* AlN (wurtzite), Be content 16.7% and Sn content 16.7% of cation sites, unstressed, one Al₃₂Be₈Sn₈N₄₈ SQS, uniform polarity inversion across the flat-layer hexagonal state: r²SCAN (remark: not checked against measurements) polarization reversal barrier 297.4 meV per formula unit, reaction energy of polarization switching, E_final − E_initial, without dopant rearrangement -2.9 meV per formula unit, ferroelectric polarization Ps along c, half of the total reversal 2P_s 133.3 μC/cm²
* Al₀.₆₇Sc₀.₃₃N (wurtzite), Zn content 2.08% and Si content 2.08% of cation sites, fully relaxed, one Al₃₀Sc₁₆SiZnN₄₈ SQS, lowest unconstrained polarization switching pathway found for 48 f.u.: GGA-PBEsol (remark: not checked against measurements) polarization reversal barrier 59.2 meV per formula unit
* polar orthorhombic (Pca21) HfO2 with Y on 6.25% of the cation sites and W on 3.12% of the cation sites, stress-free, one quasi-random Hf29Y2WO64 cell, lowest unconstrained path found for polarization reversal in 32 formula units: HSE06 on r2SCAN+rVV10 geometries (remark: not checked against measurements) polarization reversal barrier 43.2 meV per formula unit
* polar orthorhombic (Pca21) Hf0.5Zr0.5O2 with La on 6.25% of the cation sites, Ce on 3.12% of the cation sites and compensating vacancies on 1.56% of the O sites, stress-free, one quasi-random Zr15Hf14La2CeO63 cell, uniform polarization reversal with oxygen crossing the cation planes, through Pbcm: r2SCAN+rVV10 (remark: not checked against measurements) polarization reversal barrier 136.8 meV per formula unit, reaction energy of polarization switching, E_final − E_initial, without dopant rearrangement 0.2 meV per formula unit, ferroelectric polarization Ps along c, half of the total reversal 2P_s 68.6 μC/cm²
* Pca2₁ HfO₂ with 12.5% Ce on the cation sites, (001) film, 0% biaxial strain, Hf₂₈Ce₄O₆₄ SQS cell, homogeneous polarization switching via Pbcm with O crossing the cation planes: HSE06 on r2SCAN+rVV10 geometries (remark: not checked against measurements) polarization reversal barrier 193.6 meV per formula unit
* AlN (wurtzite), Mg content 16.7% and Zr content 16.7% of cation sites, (0001) film under +2% biaxial strain, one quasirandom Al₃₂Mg₈Zr₈N₄₈ supercell, lowest of the unconstrained polarization-reversal paths found, 48 f.u. reversed: GGA-PBEsol (remark: not checked against measurements) polarization reversal barrier 49.1 meV per formula unit
* wurtzite AlN with Li on 2.08% of the cation sites and Si on 4.17% of the cation sites, stress-free, one quasi-random Al45Si2LiN48 cell, uniform polarization reversal through the layered hexagonal structure: GGA-PBEsol (remark: not checked against measurements) polarization reversal barrier 190.0 meV per formula unit, reaction energy of polarization switching, E_final − E_initial, without dopant rearrangement -0.4 meV per formula unit, ferroelectric polarization Ps along c, half of the total reversal 2P_s 134.1 μC/cm²
* polar o-ZrO₂ with 3.12% of the cations replaced by Be and 1.56% of the O sites left vacant as compensation, (001) film, +2% biaxial strain, Zr₃₁BeO₆₃ SQS cell, homogeneous polarization switching via Pbcm with O crossing the cation planes: r²SCAN (remark: not checked against measurements) polarization reversal barrier 164.5 meV per formula unit, reaction energy of polarization switching, E_final − E_initial, without dopant rearrangement 18.4 meV per formula unit, ferroelectric polarization Ps along c, half of the total reversal 2P_s 76.8 μC/cm²